Calculated properties

Compound	Symmetry	Case	Method	Remark	Formation energy from the elements [eV per atom]	lab value
Al<sub>5</sub>As<sub>3</sub>P<sub>2</sub>	Imm2	-	PBEsol	-	-0.49	-
Al<sub>5</sub>As<sub>2</sub>N<sub>3</sub>	R3m	-	PET-OMat-S (machine-learned potential)	-	-0.72	-
LaZnAl2Ge	I4mm	-	r2SCAN	-	-0.51	-
Al<sub>5</sub>Pt<sub>2</sub>Ti<sub>3</sub>	P4/mmm	-	r2SCAN	-	-0.70	-
SeSn	R-3m	-	r2SCAN+rVV10	-	-0.42	SeSn (Pnma): formation enthalpy -88.7 kJ/mol (298.15 K)
C<sub>2</sub>In<sub>2</sub>NbZr<sub>3</sub>	P3m1	-	N12	-	-0.70	-
C<sub>5</sub>SiSn<sub>2</sub>	Pmm2	-	PBEsol	-	1.01	-
Fe14MnCo	I4/mmm	-	MACE-MPA-0 (machine-learned potential)	-	0.02	-
Ge<sub>4</sub>NiPd<sub>3</sub>	Pm	-	BEEF-vdW	doubtful: it includes the strain energy of another functional's geometry	-0.32	-
HfTiNbN3	P3m1	-	WC	doubtful: it includes the strain energy of another functional's geometry	-1.89	-
OSb<sub>2</sub>Sr<sub>4</sub>	I4mm	-	r2SCAN	-	-1.83	-
AgCa<sub>2</sub>Ge<sub>2</sub>	C2/m	-	MACE-MPA-0 (machine-learned potential)	-	-0.56	-
TaCo2	Fd-3m	spins ferromagnetic	WC	-	-0.23	-
CoNbTaTi	F-43m	-	HSE06	doubtful: a missing or small moment may come from starting with too little spin, or none	0.11	-
LaIrGa2	Cmcm	-	PET-OMat-S (machine-learned potential)	-	-0.72	-
BeGeNa<sub>2</sub>P<sub>2</sub>	P3m1	-	PBEsol	-	-0.36	-
Co<sub>8</sub>Fe<sub>4</sub>Ge<sub>3</sub>Si	Pm-3m	-	r2SCAN	-	-0.28	-
BiCl<sub>6</sub>Cu<sub>2</sub>Tl	R-3	-	HSE06	-	-0.89	-
NSc<sub>2</sub>Te	P4/mmm	-	HSE06	-	-0.67	-
CdHg<sub>2</sub>Se<sub>5</sub>Zn<sub>2</sub>	R3m	-	PBEsol	-	-0.43	-
Mn<sub>3</sub>Ni	Pm-3n	-	PET-OMat-S (machine-learned potential)	-	0.01	-
Cl<sub>4</sub>CuSr	I4/mcm	-	PBEsol	-	-1.50	-
Al<sub>4</sub>FeGa<sub>2</sub>Sc<sub>2</sub>	I4/mmm	-	vdW-DF-cx	-	-0.48	-
Hf<sub>2</sub>Se<sub>4</sub>Te<sub>2</sub>Zr	P-3m1	-	r2SCAN	doubtful: it includes the strain energy of another functional's geometry	-1.37	-